We ran DFT-r2SCAN on CaZn5 [P6/mmm] (spin-orbit: if heavy) and found that its ρph(300 K) along the best-conducting direction (r2SCAN, SOC-corrected where applicable) is 9.37 μΩ-cm, its maximum-to-minimum directional resistivity ratio from r2SCAN with any spin-orbit coupling correction is 1.53, its phonon contribution to the electrical resistivity at 77 K (Ziman formula) is 2.23 μΩ-cm, its temperature coefficient of the phonon-limited resistivity at room temperature (r2SCAN, with any spin-orbit correction) is 0.352 % per K, its Drude momentum relaxation time of electrons at room temperature in r2SCAN, with any spin-orbit coupling correction included is 10.1 fs and its plasma frequency (r2SCAN, with any SOC correction) is 6.30 eV.

We ran DFT-r2SCAN on YZr4N5 [I4/m] and found that its ρph(300 K) along the best-conducting direction (r2SCAN, SOC-corrected where applicable) is 17.55 μΩ-cm.

When TiNi2Cu [Pmmn] is calculated with DFT-r2SCAN, the ρph(300 K) along the best-conducting direction (r2SCAN, SOC-corrected where applicable) is 10.40 μΩ-cm.

When γ''-NbNi3 [I4/mmm] is calculated with DFT-r2SCAN, the ρph(300 K) along the best-conducting direction (r2SCAN, SOC-corrected where applicable) is 9.46 μΩ-cm.

When C15 MgCu2 is calculated with DFT-r2SCAN, the ρph(300 K) along the best-conducting direction (r2SCAN, SOC-corrected where applicable) is 4.67 μΩ-cm.

We ran DFT-r2SCAN on Sc2InO [Cmcm] and found that its ρph(300 K) along the best-conducting direction (r2SCAN, SOC-corrected where applicable) is 28.46 μΩ-cm.

We ran DFT-r2SCAN on ScO [Pmmn] and found that its ρph(300 K) along the best-conducting direction (r2SCAN, SOC-corrected where applicable) is 24.88 μΩ-cm.

When Ca3ErPd4 [P4/mmm] is calculated with DFT-r2SCAN, the ρph(300 K) along the best-conducting direction (r2SCAN, SOC-corrected where applicable) is 8.48 μΩ-cm.

We ran DFT-r2SCAN on TiNb5 [Cmmm] and found that its ρph(300 K) along the best-conducting direction (r2SCAN, SOC-corrected where applicable) is 32.11 μΩ-cm.

We ran DFT-r2SCAN on Zr3Tc2Pd [P-3m1] (spin-orbit: if heavy) and found that its ρph(300 K) along the best-conducting direction (r2SCAN, SOC-corrected where applicable) is 19.12 μΩ-cm, its maximum-to-minimum directional resistivity ratio from r2SCAN with any spin-orbit coupling correction is 1.11, its phonon contribution to the resistivity at 77 K from Ziman's formula with the r2SCAN functional and any spin-orbit coupling (SOC) correction is 2.86 μΩ-cm, its relative temperature coefficient of the electron-phonon resistivity, d(ln ρ)/dT, at room temperature is 0.364 % per K, its Drude momentum relaxation time of electrons at room temperature in r2SCAN, with any spin-orbit coupling correction included is 17.0 fs and its plasma frequency (r2SCAN, with any SOC correction) is 3.82 eV.

When Ni2AlGe3 [C222_1] is calculated with DFT-r2SCAN, the ρph(300 K) along the best-conducting direction (r2SCAN, SOC-corrected where applicable) is 9.89 μΩ-cm.

We ran DFT-r2SCAN on YPd4As2 [P4_2/mnm] and found that its ρph(300 K) along the best-conducting direction (r2SCAN, SOC-corrected where applicable) is 31.21 μΩ-cm.